Computed values

NaAlSi3O8 in P-1; HSE06; calculated direct gap E$_g$^dir: 6.95 eV
BaHg2Tl6 in P-31m; r²SCAN; volumetric mass density: 10.71 g/cm³; ΔE vs. competing phases: 52 meV per atom; cohesive energy of the solid: 1.88 eV per atom; density of states at the Fermi level: 0.51 per eV per atom
TaWTe in P4/nmm; r²SCAN; root mean square Fermi velocity: 4.82 10⁵ m/s; r2SCAN plasma frequency anisotropy ω$_p$,max − ω$_p$,min: 2.93 eV
Ga$_2$Al$_4$Si$_5$P$_5$ in R3m; PBEsol, at 300 K with vibrations; vibrationally corrected PBEsol equilibrium volume at 300 K: 20.56 Å³/atom